Calculated properties

compound; space group; system; theory; remark; result
Cr4AgZnSe8; I-4m2; Bi substituting for Se (next to 1 Ag and 3 Cr), 1 in 16; r²SCAN+rVV10; -; "density of states within about 0.4 eV of the Fermi level 0.247 states/eV per atom; spin polarisation near the Fermi level 35.87 %; net spin moment of the cell 24.21 μB; largest spin moment on one atom 3.112 μB"
Hf3SiC; Cmcm, No. 63; neutral O interstitial defect (O_i), pure-element reservoirs, 30-atom supercell; DFT-r2SCAN; doubtful; formation energy -3.83 eV
LiScTi2O6; R3, No. 146; neutral Li-on-Sc antisite defect (Li_Sc), supercell size: 40 atoms; DFT-HSE06; -; "theoretical widest gap near the Fermi level 3.176 eV; theoretical gap between filled and empty levels 0.986 eV; net spin moment of the cell 2 μB; largest spin moment on one atom 0.556 μB"
Y2PTe; R-3m, No. 166; neutral P vacancy (V_P), supercell size: 28 atoms; DFT-r2SCAN; -; "mean outward shift of the defect site's first shell of neighbours 0.091 Å; largest shift of a host atom 0.093 Å"
CaAu2Zn5; Immm; neutral N interstitial, 24-atom cell, from the pure elements; DFT-HSE06; doubtful: it includes the strain energy of another functional's geometry; formation energy 1.15 eV
InGaAl2P2Sb2; Cm; (010) surface, 4.1 Å film; DFT-r2SCAN; -; ionization energy 5.52 eV
BaScAuTe3; Cmcm, No. 63; As atom occupying a Te lattice site (As_Te) (3-fold site), 1/18 substitution; DFT-PBEsol; -; "theoretical gap between filled and empty levels 0.000 eV; theoretical widest gap near the Fermi level 0.309 eV"
Zr3O; P6_322, No. 182; Br atom occupying an O lattice site (Br_O), 1/6 substitution; DFT-r2SCAN; -; substitution energy 5.96 eV
Ca4Mg6Zn3In; P1, No. 1; -; DFT-PBEsol; -; "density of states within about 0.4 eV of the Fermi level 0.558 states/eV per atom; energy of mixing from Ca2Mg3Zn2 and Ca2Mg3In2 in the C2/m structure 4.263 meV/atom"
K2MgCl2I2; I4/mmm; S substituting for Cl, 1 in 10; RS-DDH; -; "theoretical gap between filled and empty levels 3.077 eV; net spin moment of the cell 1 μB; largest spin moment on one atom 0.629 μB"
TaNb3Ni4Pt4; Pmm2, No. 25; -; DFT-PBEsol; -; theoretical band gap 0.00 eV
Hf2RhZn; P4/mmm, No. 123; -; DFT-PBEsol; -; elastic Debye temperature 252.6 K
Ti2NbPd8; P-1, No. 2; Cu atom occupying a Pd lattice site (Cu_Pd) (site 1 of 4), 1/24 substitution; DFT-r2SCAN; -; substitution energy 0.68 eV
PdNi2Zn3(110) surface; P4/mmm, No. 123; 5.9 Å thin film; DFT-HSE06; doubtful; density of states within about 0.2 eV of the Fermi level 0.253 states/eV per atom
HfTiNbSn; -; (110)-oriented slab, roughly 12 angstroms thick; DFT-HSE06; -; theoretical band gap 0.00 eV
Mg3Zn2SSe4; C2; -; DFT-r2SCAN; -; "shear modulus (Hill average) 22.22 GPa; Young's modulus (Hill average) 59.06 GPa; highest zone-centre vibration of the computed cell 329.9 cm⁻¹; energy of mixing from Zn5SSe4 and Mg5SSe4 in the I-4 structure 14.09 meV/atom; Poisson's ratio (Hill average) 0.329; longitudinal speed of sound in a polycrystal 4.784 km/s"
WRh5; P-62m, No. 189; -; vdW-DF-cx; -; density of states within about 0.4 eV of the Fermi level 1.046 states/eV per atom
W2Rh9Ga; P4/mmm; In substituting for Ga, 1 in 4; DFT-r2SCAN; -; substitution energy 0.44 eV
BaAu2Ga2; I4/mmm; -; PET-OMat-S (machine-learned potential); -; volume 24.0 Å³/atom
Sc3Ta2NbC6; C2/m, No. 12; -; SevenNet-l3i5 (machine-learned potential); -; volume 11.9 Å³/atom
Na2Li2ZrS3O; Cm, No. 8; -; MACE-MPA-0+D3(BJ) (machine-learned potential); -; "shear modulus (Hill average) 26.19 GPa; Young's modulus (Hill average) 65.83 GPa; highest zone-centre vibration of the computed cell 453.4 cm⁻¹; Poisson's ratio (Hill average) 0.257; longitudinal speed of sound in a polycrystal 5.304 km/s; transverse speed of sound in a polycrystal 3.035 km/s"
Ga4NP2Sb(11-20) surface; P3m1, No. 156; 5.7 Å thin film; SOGGA; doubtful: it includes the strain energy of another functional's geometry; surface energy 0.46 J/m2
Y2SbTe(110) surface; P4/mmm, No. 123; 12.2 Å thin film; HISS+SOC; doubtful; density of states within about 0.2 eV of the Fermi level 0.274 states/eV per atom
MgCdSSe; P3m1, No. 156; As atom occupying a S lattice site (As_S) (next to 3 Cd and 1 Mg), 1/8 substitution; r²SCAN+D4; doubtful: it includes the strain energy of another functional's geometry; substitution energy 2.89 eV